DFT results

Compound & Case & Method & Remark & Log10 of the net rate per site in s⁻¹, ignoring competing reactions (150 °C) & Log10 of the net rate per site in s⁻¹, ignoring competing reactions (250 °C) & Log10 of the net rate per site in s⁻¹, ignoring competing reactions (350 °C) \\
\hline
clean W(110) surface & reaction HfCp(NMe2)3 → C11H22HfN3* + H* (by C-H scission; HfCp(NMe2)3 = (cyclopentadienyl)tris(dimethylamido)hafnium) at a full inhibitor layer of (dimethylamino)dimethyl(octyl)silane (bound by SiMe2(nOct)(NMe2) → SiC11H26N* + CH3*; 1.3 per nm²), less one molecule per cell,, supercell area 1.48 nm², p_gas = 10 Pa & transition-state theory on rev-vdW-DF2//r2SCAN+rVV10 & not checked against measurements; assumes that the H is carried off; the inhibitors move aside, over an unknown barrier; with estimated vibrations & 3.9 & 3.8 & 2.3 \\
clean TiN(100) surface & reaction [C5H8N]* + Ru(EtCp)2 → EtCp* + [C5H8N]Ru(EtCp)* (Ru(EtCp)2 = bis(ethylcyclopentadienyl)ruthenium) at a full inhibitor layer of pentanenitrile (bound by BuCN → C5H8N* + ½ H2; 2.8 per nm²), less one molecule per cell,, supercell area 1.78 nm², p_gas = 10 Pa & transition-state theory on rev-vdW-DF2//r2SCAN+rVV10 & not checked against measurements; from a constrained structure, not a true saddle; its electronic state is in doubt; the constraint may raise the top; with estimated vibrations & -21.8 & -17.8 & -15.5 \\